First-principles data

- SnRh₂Ti (I4/mmm): DFT-r2SCAN a 4.121 Å, unit-cell edge length c 7.308 Å, ρ_calc 9.964 g/cm^3, nearest-neighbor distance averaged over all atoms 2.754 Å, shortest interatomic distance 2.754 Å